Task: estimate the rev-vdW-DF2 result for the AlBrCl* → AlCl* + Br* step on the Al-terminated γ-TiAl(110) slab.
Answer: Al-Br distance in the transition state (breaking bond) 3.27 Å, magnitude of the transition state's imaginary frequency (rigid slab) 45 cm-1, net Bader charge on the adsorbate in the transition state -1.01 e and zero-point correction to the forward barrier -0.01 eV